DFT results

TiIrCoGe (I-4m2), +1% uniaxial strain along [001] by r2SCAN -> average lateral strain -0.321 %